Computed values

diamond cubic silicon (Fd-3m), interstitial Al (Al_i), total magnetic moment 1 μB for q = +2 and 0 μB for q = +1 / DFT (r2SCAN) (remark: one charge would lose its carrier to a band) / ΔQ (+2/+1) 0.27 amu^½ Å / maximum displacement of any atom between the q = +2 and q = +1 geometries 0.01 angstrom
Ca-doped monoclinic ZrO2 (P21/c) with Ca on 3.12% of cation sites and charge-compensating vacancies on 1.56% of O sites, εxx = εyy = +3% referred to the polar phase's (001) plane, this phase's own lowest-energy orientation, one SQS realization, Zr31CaO63 / r²SCAN+rVV10 / Bader charge of Ca (average) 1.57 e / Bader charge of Zr (average) 2.68 e / Bader charge of O (average) -1.34 e
amorphous oxide of Ga and Zn in the atomic ratio 1:1, Zn atom (bonded to 4 O; 3.82 Å from the defect) at interstitial H (charge +1; as a hydroxyl; nearest metals Ga at 2.4 Å, Ga at 2.4 Å, Ga at 2.9 Å, Ga at 3.1 Å and Ga at 3.7 Å) / DFT (r2SCAN) (remark: such values missed their lab check; a learned potential made the glass) / ⁶⁷Zn C_Q -13.3 MHz / EFG tensor asymmetry 0.34
hydroxylated monoclinic ZrO2 (-111) surface with a bridging OH density of 4.5 nm⁻², reaction O-H* + Ru(EtCp)2 → O-Ru(EtCp)* + EtCpH (Ru(EtCp)2 = bis(ethylcyclopentadienyl)ruthenium) at a full inhibitor layer of acetylacetone (enol) (bound by Hacac + OH* → C5H7O2* + H2O; 3.0 per nm²), A = 1.33 nm², P = 10 Pa / transition-state theory on optB88-vdW//r²SCAN+rVV10 (remark: not checked against measurements; from a constrained structure, not a true saddle; with estimated vibrations) / Arrhenius activation energy for reaction from the adsorbed state (250 °C) 5.36 eV / log10 k_fwd (k_fwd in s⁻¹, adsorbed reactant) at 250 °C -39.1 / lg of the reactive collision probability at the surface at 250 °C -50.0
gas-phase dissociation Hf(NMe2)(OMe) → Hf(OMe) + NMe2 / PBE0-D3(BJ)//ωB97X-D3(BJ) (remark: not checked against measurements) / BDE at 0 K 3.76 eV
threefold-coordinated Si atom (Si_3≡Si•) near the interface of HfO2/SiO2 on Si(001), 0.6 Å into the Si from interface 4, the lower (001) face of Si against SiO2, total charge 0, reaction: Si• + H2 → Si-H + H / RPBE (remark: one path at one site in one model; the released atom ends up bonded, not free; an end point may not be fully relaxed; more than one step, with one saddle converged; the path dips below its end; the same calculation in HSE06 missed its lab check) / activation energy of the reverse reaction 0.75 eV
Si36F8O68 model of FSG (SiOF) containing 7 atom % F, reaction Si-O + H2 → Si-H + H-O of one molecule with one Si-O bond, attack on Si bonded to 4 O, cleaving one typical 1.62 Å bond to O that bridges 2 Si at 128° / transition-state theory on r²SCAN+rVV10 (remark: not checked against measurements; the glass is a bond-switching model; a higher saddle may lie on the way; no tunnelling or back reaction) / log10 of the attempt frequency in s⁻¹ at 900 °C, including the zero-point energy factor 8.6
dried amorphous SiO2, with strained, exposed Si and 1.4 free OH per nm², reaction MoOCl4 → MoOCl4* (with its Mo=O added across a bond of the surface's Si, which opens), 1.45 nm² cell / HSE06-D3(BJ)//r²SCAN+rVV10 (remark: not checked against measurements; one patch of a glass that a learned potential made; the slab has a lower form) / reaction energy with the products still adsorbed, referenced to the separated reactants -1.42 eV
a-InGaZnO (In:Ga:Zn = 3:1:2), Ga atom (bonded to 5 O; to 4 O without the defect; 3.12 Å from the defect) at an O vacancy holding two H (charge +2; as one H on metal and a hydroxyl; the missing O was bonded to 2 In, 1 Ga and 1 Zn; nearest metals In at 2.0 Å, In at 2.2 Å, Ga at 2.2 Å, Zn at 2.9 Å and Ga at 3.4 Å) / HSE06 on r²SCAN geometries (remark: such values missed their lab check; a learned potential made the glass) / ⁷¹Ga quadrupole coupling constant (C_Q) 24.7 MHz
gas-phase ion-pair formation e⁻ + SrMe2 → SrMe⁺ + CH3⁻ + e⁻ / ωB97M-V//ωB97X-D3(BJ) (remark: not checked against measurements) / Eth (thermochemical, 0 K) 7.11 eV
the aqueous cleavage of the Si-O bond of Si(OH)2-O in the ring Si(OH)2O(Si(OH)2O)2 (a cluster model of strained SiO2) by OH⁻, 3 further explicit waters, etchant at 1 mol/L, associative path / ωB97M-V/SMD//B3LYP-D4 (remark: this method missed its lab check) / ΔG‡(25 °C, largest rise from reactants or any earlier minimum) 57.2 kJ mol⁻¹ / log₁₀(k_TST/s⁻¹) per bond (25 °C, [etchant] = 1 M) 2.8 / log_10 of the second-order transition-state theory rate constant per bond in M⁻¹ s⁻¹ (25 °C, dilute limit) 9.1
lutetium-doped HfO2 in the polar Pca2_1 phase, Lu on 6.25% of cation sites with compensating V_O on 1.56% of O sites, no applied stress, random alloy modelled by one Hf30Lu2O63 SQS, single-domain, axis convention: 1 the longest axis, 3 parallel to P on the fluorite-referenced branch / hybrid DFT (HSE06) (remark: not checked against measurements) / C44 92 GPa / C55 81 GPa / C66 121 GPa